Computed values

formula; system; method; remark; standard Gibbs energy change at 25 °C [kJ/mol]
aqueous conversion of [MoO2F(OH)3]³⁻ (distorted octahedral, doublet) to [MoO3F(OH)]³⁻ (trigonal bipyramidal, doublet); equation balanced using liquid H2O; r2SCAN-D4/SMD//B3LYP-D4 with no outer waters; not checked against measurements; 20.4